NbMnSn4 in P6222 / r2SCAN / average net Bader charge per Nb atom: 0.62 e / average net Bader charge per Mn atom: 0.30 e / average net Bader charge per Sn atom: -0.23 e